Computed values

Calculations on Zr on the Al site (6-fold site) in δ-Al3Pd2 (doped with 11.1% zirconium) with DFT-r2SCAN yield a D(E) averaged from about 0.4 eV below to about 0.4 eV above E_F of 0.307 states/eV per atom.
Calculations on Bi on the Te site (site 2 of 4) in CdSe3Te4Zn6 in Cm, #8 (1 of 12 replaced) with DFT-r2SCAN (remark: doubtful: the moment doesn't fit the electron count, so bands are partly filled on this k-mesh) yield a net μ_spin per cell of 0.556 μB and a maximum atom-resolved spin moment of 0.121 μB.
With DFT-HSE06, we obtain for S on the O site (next to 2 Ge and 1 Ti) in ordered Hf0.5Ti0.5GeO4 in Pmmm, #47 (1 of 32 replaced) a unit-cell parameter a of 2.996 Å, a length of lattice vector b of 6.411 Å, a c lattice constant of 6.629 Å, an average distance from the dopant site to its 3 nearest neighbors of 2.285 Å and a per-atom volume change ΔV/V_0 of 2.033 %.
With LAK, we obtain for the (010) surface of GeSiO4 in Pc (21.2 Å film) an EA of 4.87 eV.